Calculated properties

At the r2SCAN level, a single additional Ag atom in CoSi2 (cobalt disilicide) (Fm-3m) (on a Co site, having kicked out the Co atom) shows a q_Bader(Ag) of -0.97 e, an Ag site moment, m(Ag) of 0 Bohr magnetons, a defect relaxation volume of 14.4 Å3 and a d_min(Ag-Si) of 2.49 angstrom.